{"compound": "α-Ga2O3 (R-3c) doped with Ta on 1.56% of the Ga sites (6.5×10²⁰ cm⁻³)", "system": "periodic neutral doping, host r2SCAN lattice, site symmetry 1, without spin-orbit coupling", "method": "LAK on r2SCAN geometries", "remark": "not checked against measurements; another form is close in energy, and other methods may prefer it", "mean energy of the lowest majority-spin Ta d level in the conduction band (above the valence band edge) [eV]": 3.98, "bottom of the lowest majority-spin Ta d level in the conduction band (above the valence band edge) [eV]": 3.98, "top of the lowest majority-spin Ta d level in the conduction band (above the valence band edge) [eV]": 3.98, "filling of the lowest majority-spin Ta d level in the conduction band [%]": 100, "share on Ta of the lowest majority-spin Ta d level in the conduction band [%]": 77}
{"compound": "Ta-doped α-Ga2O3 (R-3c) with 3.12% of the Ga sites substituted (1.3×10²¹ cm⁻³)", "system": "periodic neutral doping, host r2SCAN lattice, site symmetry 1, without spin-orbit coupling", "method": "r2SCAN meta-GGA", "remark": "not checked against measurements; another form is close in energy, and other methods may prefer it", "mean energy of the lowest majority-spin Ta d level in the conduction band (above the valence band edge) [eV]": 4.12, "bottom of the lowest majority-spin Ta d level in the conduction band (above the valence band edge) [eV]": 4.10, "top of the lowest majority-spin Ta d level in the conduction band (above the valence band edge) [eV]": 4.13, "filling of the lowest majority-spin Ta d level in the conduction band [%]": 100, "share on Ta of the lowest majority-spin Ta d level in the conduction band [%]": 75}